According to one-shot HSE06 on r²SCAN+rVV10 orbitals and geometries, a free-standing (01-11) film of 6 cation layers cut from hexagonal (P-3m1) La2O3 (indexed on a 3.9 × 3.9 × 6.1 Å cell, 2×1 cell, with 3 HCl taken up on each face per 55 Å² cell) (remark: this method missed its lab check; sensitive to the arrangement of H; the k-mesh can miss a band edge) has a bulk-referenced IP of the surface with the higher vacuum energy of 8.23 eV and a bulk-referenced IP of the surface with the lower vacuum energy of 8.18 eV. At the one-shot HSE06 on r²SCAN+rVV10 orbitals and geometries level, a free-standing (110) film of 10 cation layers cut from anatase (I41/amd) TiO2 (bare) (remark: not checked against measurements; the k-mesh can miss a band edge) shows a mean ionization potential (IP) of the top and bottom surfaces of 7.98 eV. According to one-shot HSE06 on r²SCAN+rVV10 orbitals and geometries, a Pca2_1 Hf$_{0.5}$Zr$_{0.5}$O$_{2}$ (110) slab in vacuum (8 cation layers) (polar axis c, Hf and Zr in alternate planes, with 1 × (O replaced by NH) on each face per 37 Å² cell) (remark: not checked against measurements; sensitive to the arrangement of H; the k-mesh can miss a band edge) has a mean ionization potential (IP) of the top and bottom surfaces of 6.09 eV, an electron affinity averaged over both surfaces of 1.19 eV and a theoretical band gap E$_{g}$ (counting any surface states) of 4.90 eV. According to one-shot HSE06 on r²SCAN+rVV10 orbitals and geometries, an isolated slab with 3 metal-atom layers built from bulk non-polar Pbcn HfO$_{2}$ in the (110) orientation (indexed on a 4.9 × 5.7 × 5.2 Å cell, bare) (remark: not checked against measurements; the k-mesh can miss a band edge) has a mean ionization potential (IP) of the top and bottom surfaces of 7.58 eV, an electron affinity averaged over both surfaces of 1.56 eV and a theoretical band gap E$_{g}$ (counting any surface states) of 6.03 eV. At the one-shot HSE06 on r²SCAN+rVV10 orbitals and geometries level, a freestanding ZnO thin film with (0001) orientation and 4 cation layers derived from the wurtzite structure (P63mc) (2×2 cell, with 2 × (OH⁻ added on the positive face and H⁺ added on the negative face) per 36 Å² cell) (remark: this method missed its lab check; sensitive to the arrangement of H; the k-mesh can miss a band edge) shows an ionization energy (IE) from the bulk VBM at the face with positive polarization charge of 5.27 eV and an ionisation energy from the bulk band edge (polarisation's negative face) of 6.01 eV. At the r²SCAN+rVV10 level, a free-standing (001) film of 6 cation layers cut from polar orthorhombic (Pca21) ZrO2 (polar axis c, at -1.5% biaxial strain, with 1 × (OH⁻ added on the positive face and H⁺ added on the negative face) per 26 Å² cell) (remark: not checked against measurements; sensitive to the arrangement of H; the k-mesh can miss a band edge) shows an ionization energy I at the face with positive polarization charge of 6.18 eV, an IP on the negative side of the polarization of 6.64 eV, a depth of the conduction band minimum below the vacuum level of the positive polar face of 2.85 eV, an electron affinity of the negative polar surface of 3.32 eV and a theoretical band gap E$_{g}$ (counting any surface states) of 3.32 eV. According to one-shot HSE06 on r²SCAN+rVV10 orbitals and geometries, an unsupported MgO(100) film (NaCl structure, Fm-3m, 8 cation layers) (2×2 cell, with 1 × (O replaced by 2 F) on each face per 35 Å² cell) (remark: not checked against measurements; the k-mesh can miss a band edge) has a mean ionization potential (IP) of the top and bottom surfaces of 7.83 eV, an electron affinity averaged over both surfaces of 2.15 eV and a theoretical band gap E$_{g}$ (counting any surface states) of 5.69 eV. According to r²SCAN+rVV10, the 6-cation-layer α-Al$_{2}$O$_{3}$(11-20) slab (corundum, R-3c) in vacuum (indexed on a 4.8 × 4.8 × 13.0 Å cell, with 1 × (O replaced by 2 F) on each face per 36 Å² cell) (remark: not checked against measurements; the k-mesh can miss a band edge) has a mean ionization potential (IP) of the top and bottom surfaces of 8.08 eV, an electron affinity averaged over both surfaces of 2.84 eV and a theoretical band gap E$_{g}$ (counting any surface states) of 5.24 eV. At the one-shot HSE06 on r²SCAN+rVV10 orbitals and geometries level, a β-Ga$_{2}$O$_{3}$(001) slab in vacuum (6 cation layers, bulk space group C2/m) (indexed on a 12.2 × 3.0 × 5.8 Å cell, at +2% biaxial strain, bare) (remark: not checked against measurements; the k-mesh can miss a band edge) shows a mean ionization potential (IP) of the top and bottom surfaces of 9.03 eV, an electron affinity averaged over both surfaces of 5.92 eV and a theoretical band gap E$_{g}$ (counting any surface states) of 3.11 eV. According to r²SCAN+rVV10, a free-standing (001) film of 6 cation layers cut from polar orthorhombic (Pca21) HfO2 (polar axis c, 1×2 cell, with 2 × (OH⁻ added on the positive face and H⁺ added on the negative face), doped with 2 Lu for Hf and 1 O vacancy per 52 Å² cell, dopants in the outermost cation layer at the polarization's negative face) (remark: not checked against measurements; sensitive to the arrangement of H; the k-mesh can miss a band edge; 4f levels left out) has an ionization energy I at the face with positive polarization charge of 6.74 eV, an IP on the negative side of the polarization of 5.47 eV, a depth of the conduction band minimum below the vacuum level of the positive polar face of 3.06 eV, an electron affinity of the negative polar surface of 1.80 eV and a theoretical band gap E$_{g}$ (counting any surface states) of 3.67 eV. At the r²SCAN+rVV10 level, a freestanding (101)-oriented rutile GeO$_{2}$ (P42/mnm) film 6 cation layers thick (2×1 cell, with 2 HCl taken up on each face per 46 Å² cell) (remark: the same calculation in HSE06 missed its lab check; sensitive to the arrangement of H; the k-mesh can miss a band edge) shows an ionisation potential from the bulk valence band maximum averaged over the two faces of 8.04 eV. According to one-shot HSE06 on r²SCAN+rVV10 orbitals and geometries, a free-standing (100) film of 3 cation layers cut from body-centred tetragonal (P42/mnm) GaN (indexed on a 5.5 × 5.5 × 3.2 Å cell, bare) (remark: not checked against measurements; the k-mesh can miss a band edge) has a mean ionization potential (IP) of the top and bottom surfaces of 6.36 eV, an electron affinity averaged over both surfaces of 3.18 eV and a theoretical band gap E$_{g}$ (counting any surface states) of 3.18 eV.